Computed values

formula  symmetry  case  functional  remark  result
HfSiO4  I41/amd  N on O's site next to a vacancy of O, charge +2, spin 1/2, about Cs symmetry, nucleus: O with 1 Si at 1.63 Å and 2 Hf at 2.14 to 2.19 Å, 2.95 Å from the atom with the most spin, mean of 2 alike  r2SCAN on HSE06 geometries  in a test radical the isotropic part was over 25% off the all-electron value  ¹⁷O isotropic hyperfine coupling constant -1.65 MHz; axial component of the ¹⁷O hyperfine tensor, (A∥ − A_iso)/2 -1.32 MHz
monoclinic HfO₂  -  vacancy–vacancy defect pair (Vac_O–Vac_Hf), charge -3, spin 1/2, on the O site with 3 Hf at a mean 2.08 Å, about C1 symmetry, nucleus: O with 4 Hf at 2.15 to 2.23 Å, 2.23 Å from the atom with the most spin  DD-PBE0 on HSE06 geometries  -  ¹⁷O isotropic hyperfine coupling constant -9.22 MHz; axial component of the ¹⁷O hyperfine tensor, (A∥ − A_iso)/2 -1.57 MHz; atomic spin population (Voronoi partitioning) 0.012 electrons
alpha-quartz SiO₂  -  gold on the silicon site (Au_Si), charge 0, spin 1/2, about C1 symmetry, nucleus: O with 1 Si at 1.65 Å and 1 Au at 1.89 Å, 3.69 Å from the atom with the most spin  r2SCAN on HSE06 geometries  in a test radical the isotropic part was over 25% off the all-electron value  ¹⁷O isotropic hyperfine coupling constant -30.1 MHz; axial component of the ¹⁷O hyperfine tensor, (A∥ − A_iso)/2 -50.3 MHz
alpha-Al₂O₃  R3̄c  aluminum vacancy defect (Vac_Al), charge +2, spin 3/2, about C1 symmetry, nucleus: O with 4 Al at 1.86 to 1.98 Å, 2.3 Å from the atom with the most spin  r2SCAN on HSE06 geometries  a lower, rearranged state exists; the state is in doubt; in a test radical the isotropic part was over 25% off the all-electron value  ¹⁷O isotropic hyperfine coupling constant -10.4 MHz; axial component of the ¹⁷O hyperfine tensor, (A∥ − A_iso)/2 -7.64 MHz